When ZrAgAl [I4mm] is calculated with PBEsol, the phonon-limited resistivity at 300 K is 15.8 μΩ cm.
We ran PBEsol on ZrRh₂ intermetallic [P6₃/mmc] (using the NbRh₂ cell parameters) and found that its phonon-limited resistivity at 300 K is 21.2 μΩ cm.
When La₂IrNi₂ intermetallic [Immm] is calculated with PBEsol, the phonon-limited resistivity at 300 K is 65.4 μΩ cm.
We ran PBEsol on Ir3Ge [I4/mcm] and found that its phonon-limited resistivity at 300 K is 74.5 μΩ cm.
We ran PBEsol on ZnSiAs₂ (zinc silicon arsenide) [R3m] (remark: doubtful) and found that its phonon-limited resistivity at 300 K is 76.5 μΩ cm.
When Ti2ZnAl [P4/mmm] is calculated with r2SCAN, the phonon-limited resistivity at 300 K is 27.3 μΩ cm.
We ran PBEsol on Ti₂B (titanium boride) [R3m] and found that its phonon-limited resistivity at 300 K is 66.0 μΩ cm.
When CaHfSb (calcium hafnium antimonide) [P4/nmm] is calculated with PBEsol, the phonon-limited resistivity at 300 K is 23.8 μΩ cm.
We ran PBEsol on YHfPt₄Ga₂ intermetallic [P6̄m2] and found that its phonon-limited resistivity at 300 K is 23.5 μΩ cm.
Experimentally, Ir (Fm-3m) has a resistivity of 5.3 μΩ cm (293 K). When fcc iridium [Fm3̄m] is calculated with r2SCAN, the phonon-limited resistivity at 300 K is 4.7 μΩ cm.
We ran PBEsol on ScAlGe [Cmcm] and found that its phonon-limited resistivity at 300 K is 21.5 μΩ cm.
When Sr₂AgZn intermetallic [Fm3̄m] is calculated with r2SCAN, the phonon-limited resistivity at 300 K is 22.5 μΩ cm.